First-principles data

| formula | space group | experiment | theory | formation energy from the elements [eV per atom] |
|---|---|---|---|---|
| Ge<sub>2</sub>Sb<sub>2</sub>Te<sub>5</sub> | Cm, monoclinic | Ge2Sb2Te5 (layered tetradymite-like, P-3m1): formation enthalpy = -96.16 kJ/mol (298 K, silver-saturated, extrapolated from 455-505 K, EMF of galvanic cells) | r2SCAN+rVV10 | -0.05 |
| ReKRbBr<sub>6</sub> | P-31c, trigonal | - | r2SCAN+rVV10 | -1.10 |
| Pd<sub>9</sub>Cr<sub>2</sub>Mg | P4/mmm, tetragonal | - | DFT-r2SCAN | -0.26 |
| GaNbGe | Cmcm, orthorhombic | - | DFT-r2SCAN | -0.35 |
| Zn7Ga3 | C2/m | - | DFT-r2SCAN | 0.06 |
| Bi<sub>3</sub>In<sub>2</sub>Mg<sub>2</sub> | P-1, triclinic | - | r2SCAN+rVV10 | -0.08 |
| AuAgLa | P-6m2, hexagonal | - | DFT-r2SCAN | -0.61 |
| ZnLiF<sub>3</sub> | R3c, rhombohedral | - | DFT-r2SCAN | -2.82 |